Computed values

a (010)-oriented SrZn2Sn2 surface (P21/m, #11) (film 4.5 angstroms in thickness) was studied in v2-sregTM (remark: doubtful), where its workfunction equals 3.66 eV.

Within vdW-DF3-opt1, a (010)-oriented InGaS2 surface (P21/m, #11) (film 7.3 angstroms in thickness) is found to have an ionisation energy of 5.43 eV.

The (010) surface of Pt5NiGe3 (Amm2) (5.8 Å film) was studied in DFT-HSE06 (remark: doubtful: it includes the strain energy of another functional's geometry), where its surface energy per unit area equals 1.40 J m-2.

Within DFT-r2SCAN, a (11-20)-oriented Al2BPAs2 surface (P3m1, #156) (film 9.4 angstroms in thickness) is found to have a surface energy per unit area of 0.46 J m-2.

Hf2Ag5Au3 (Amm2) was studied in DFT-r2SCAN, where its DOS near EF (about ±0.4 eV) equals 0.481 states/eV per atom and its mixing enthalpy with respect to I4/mmm HfAu4 and I4/mmm HfAg4 equals -5.783 meV atom⁻¹.

Within HISS, a (010)-oriented Cs2Cd2SPo2 surface (C2/m, #12) (film 11.8 angstroms in thickness) is found to have an electron affinity (EA) of 2.83 eV.

Within SCAN+rVV10, a sheet of VSe2 (P-6m2) (3 layers) is found to have a magnetic moment of 0.33 μ_B/atom.

Within DFT-r2SCAN, Ni2AuSn4 (R-3m, #166) is found to have a DOS near EF (about ±0.2 eV) of 0.352 states/eV per atom.

VB3 (R-3m, #166) was studied in DFT-r2SCAN, where its mean atomic volume equals 7.8 Å3/atom.

A (010) thin film of MgPd3P (around 8 Å in thickness, indices relative to the ordered structure's axes, outermost Mg exchanged for Hg) was studied in DFT-PBEsol, where its avg. NN distance rNN equals 2.361 angstrom, its out-of-plane distance between the outermost atoms equals 6.109 angstrom and its substituent–host nearest-neighbor distance in the film equals 2.756 angstrom.

V_N× (next to 2 Ti and 4 Zr) in ZrTi2N3 (I4/mmm, #139) (calculated in a cell of 30 atoms) was studied in DFT-PBEsol, where its DOS near EF (about ±0.4 eV) equals 0.414 states/eV per atom.

Within DFT-r2SCAN, a (001)-oriented Ni4CuSe8 surface (F-43m, #216) (film 14.8 angstroms in thickness) is found to have a workfunction of 5.37 eV.

Within DFT-HSE06, Ir_Pt in L12 TiPt3 (Pm-3m, #221) (1 out of 24) is found to have a DOS near EF (about ±0.4 eV) of 0.263 states/eV per atom.

Within DFT-r2SCAN, Sr8Pt4Cu12PbAs15 (I-4m2, #119) is found to have a unit cell dimension a of 8.783 angstrom and a c-axis length of 19.98 angstrom.

As_Si in TiRuSi (Pnma, #62) (1 out of 8) was studied in r2SCAN+rVV10, where its DOS near EF (about ±0.4 eV) equals 0.473 states/eV per atom.

a (100)-oriented YRhAu2 surface (I-4m2, #119) (film 10.4 angstroms in thickness) was studied in DFT-r2SCAN, where its DOS near EF (about ±0.2 eV) equals 0.463 states/eV per atom.

Lu substituting for Sr in SrO2 (Cmcm) (1 in 12) was studied in PBE0 (remark: doubtful), where its calculated largest spacing between adjacent energy levels near the Fermi level equals 3.715 eV.

a (110)-oriented Ru3RhAl4 surface (P4/mmm, #123) (film 8.4 angstroms in thickness) was studied in DFT-HSE06, where its DOS near EF (about ±0.2 eV) equals 0.455 states/eV per atom.

Ga_In× (site 1 of 4) in In4GaAs4Sb (Imm2, #44) (relative to the pure elements, supercell of 30 atoms) was studied in DFT-r2SCAN, where its ΔEf equals -0.04 eV.

Within r2SCAN+D3(BJ)-ATM, Cl_S (next to 3 Cu and 1 Ge) in copper germanium sulfide (Imm2, #44) (1 out of 15) is found to have a DOS near EF (about ±0.4 eV) of 0.217 states/eV per atom.

a (100)-oriented Zr2Co2Sn surface (P4/mbm, #127) (film 14.2 angstroms in thickness) was studied in HSEsol, where its calculated E_gap equals 0.00 eV.

Within DFT-r2SCAN, Pt substituting for Rh in Rh2PdSb (I4/mmm) (1 in 16) is found to have a DOS near EF (about ±0.4 eV) of 0.867 states/eV per atom.

Within PET-OMat-S (machine-learned potential), Ge2Si (C2, #5) is found to have a formation energy from the elements of 0.17 eV per atom.

a (001)-oriented Ir2Rh surface (Immm, #71) (film 16.2 angstroms in thickness) was studied in r2SCAN+SOC, where its workfunction equals 4.81 eV.